Simulation summary

| Crystal | Space group | Case | Theory | Remark | A_iso(⁶³Cu) [MHz] |
|---|---|---|---|---|---|
| α-Al2O3 | - | La_{Al}–Cu_{i} complex, charge +3, spin 1, about C1 symmetry, nucleus: Cu with 6 O at 1.87 to 1.93 Å and 1 Al at 2.27 Å, part of the defect and with the most spin | HSE | transition-metal guests' couplings missed their lab check; much of the isotropic part may be the PAW potential's error; the orbital term is left out, and may be large | -292 |
| monoclinic HfO2 | #14 | Y_{Hf}–Cu_{i} complex, charge +1, spin 1/2, about C1 symmetry, nucleus: Cu with 4 O at 1.90 to 1.92 Å and 2 Hf at 2.55 Å, part of the defect and with the most spin | PBEsol on HSE06 geometries | transition-metal guests' couplings missed their lab check; much of the isotropic part may be the PAW potential's error; the orbital term is left out, and may be large | -239 |